Computed values

TaSi2 (#70), sheared by +2.25% between the [100] and [001] axes; PBEsol; lowest zone-centre optic mode frequency (negative when imaginary) 144.1 cm^-1
VRh (#65), biaxial ε∥ = +4.5%, (100) plane; PBEsol; lowest zone-centre optic mode frequency (negative when imaginary) 121.0 cm^-1
In4Ga3N2As5 (#160); PET-OMAD-S (machine-learned potential); lowest zone-centre optic mode frequency (negative when imaginary) 25.03 cm^-1
Rb5NaO2Te (#123); r2SCAN; lowest zone-centre optic mode frequency (negative when imaginary) 45.55 cm^-1